formula & symmetry & case & theory & remark & result \\
\hline
Sc3MgRu2 & P4/mmm & (111) top surface, current in that plane and perpendicular to [1-10], single crystal with fully diffuse surfaces & r2SCAN + a Boltzmann size-effect model & not checked against measurements; its bulk resistivity comes from a calculation that missed its lab check & thin-film resistivity at 295 K and 5 nm thickness 18.7 uOhm cm; thin-film resistivity at 295 K and 10 nm thickness 14.6 uOhm cm; thin-film resistivity at 295 K and 20 nm thickness 12.4 uOhm cm \\
borophosphosilicate glass (Si$_{28}$B$_6$P$_4$O$_{75}$, B:P:Si = 3:2:14) & - & reaction B-O + HCl → B-Cl + H-O of one molecule with one B-O bond, one site chosen for a low-lying TS, bond length 1.37 Å, attacked B neighbors: 3 O, leaving O neighbors: 1 B + 1 Si, B–O–Si angle: 118° & rev-vdW-DF2 on r2SCAN+rVV10 geometries & barely checked against measurements; the glass is a bond-switching model; probably about 0.2 eV too low, to judge by coupled cluster on molecules; the attacked bond doesn't fully break & reaction barrier measured from the free molecule and the empty glass 0.77 eV; activation energy relative to the molecule's lowest-energy state next to the bond 1.27 eV \\
amorphous In-Ga-O with In:Ga = 1:5 & - & O atom (bonded to 1 In and 2 Ga at 1.83 to 2.18 Å), melt-quench model no. 1, without defects & r2SCAN meta-GGA & such values missed their lab check; a learned potential made the glass & ¹⁷O quadrupole coupling C_Q (eQV_zz/h) 3.76 MHz; quadrupolar asymmetry parameter η$_Q$ 0.42 \\
cubic GaSb & - & Cl$_{Sb}$ defect, Δμ$_i$ = 0 for all elements, relative to the elemental phases & HSE06 hybrid DFT & an unsure finite-size correction; not checked against measurements & formation energy for E$_F$ in the middle of the band gap 0.98 eV; most stable charge state with the Fermi level at midgap 2 e; formation energy (charge +2, Fermi level at VBM) 0.10 eV; formation energy (charge 0, Fermi level at VBM) 1.11 eV; formation energy (charge -1, Fermi level at VBM) 1.84 eV; formation energy (charge -2, Fermi level at VBM) 2.72 eV \\
the aqueous equilibrium [Sn(OH)6]²⁻ + C2H2O4 ⇌ [Sn(C2O4)(OH)4]²⁻ + 2 H2O & - & ligand, in any protonation state: oxalate & r2SCAN-D4/SMD//B3LYP-D4 with 12 explicit outer waters & not checked against measurements, and ωB97M-V/SMD's mean absolute error on binding constants is 1.8 log units & log K at 25 °C 14.3 \\
gas-phase dissociative ionization e⁻ + GeCl2(NEt2) → GeCl2 + NEt2⁺ (rearranged) + 2 e⁻ & - & - & PBE0-D3(BJ)//ωB97X-D3(BJ) & not checked against measurements & thermochemical threshold at 0 K 6.40 eV \\
ferroelectric LiTaO$_3$ & R3c & C$_{Ta}$ defect, dopant-favourable growth limit, (Δμ_C, Δμ_Ta) = (-2.21, -8.12) eV with respect to the elements & r2SCAN with HSE06 band edges & not checked against measurements & formation energy (charge +3, Fermi level at VBM) -1.74 eV; formation energy (charge +2, Fermi level at VBM) 0.35 eV; formation energy (charge -1, Fermi level at VBM) 5.02 eV; formation energy for E$_F$ in the middle of the band gap 2.30 eV \\
bare Ru(0001) & - & reaction CHO2* + H2O → HCOOH + OH* at a full inhibitor layer of HCOOH (bound by HCOOH → CHO2* + ½ H2; 7.6 per nm²), 1.57 nm² cell & rev-vdW-DF2//r2SCAN+rVV10 & r2SCAN+rVV10 missed its lab check on layers' densities and losses; other bonds change too & ΔE, separated reactants → adsorbed products -0.19 eV; ΔE$_{rxn}$ (separated reactants → separated products) 0.71 eV; product desorption energy 0.89 eV \\